| crystal | symmetry | system | theory | result |
|---|---|---|---|---|
| Y₂O₂Se | P-3m1 | substitutional As impurity at the Se site (AsSe) | the study of a defect (r2SCAN, against HSE06's band edges, with one trapped carrier's self-interaction removed) | defect's formation energy in mid-gap, under the growth that favours it 0.55 eV |
| ZnGaPS | Pca2₁ | substitutional Cu impurity at the Zn site (CuZn) | the study of a defect (r2SCAN, against HSE06's band edges, with one trapped carrier's self-interaction removed) | defect's formation energy in mid-gap, under the growth that favours it -0.10 eV |
| T2-MgAl2C2 | P-3m1 | Si on Al's site | the study of a defect (r2SCAN, against HSE06's band edges) | defect's formation energy in mid-gap, under the growth that favours it 0.59 eV |
| Nb₃Sb₂Te₅ | I-43m | H interstitial (Hᵢ) | the study of a defect (r2SCAN+rVV10, against HSE06's band edges) | defect's formation energy in mid-gap, under the growth that favours it 1.51 eV; formation energy of interstitial H⁺ at the valence-band top 0.88 eV |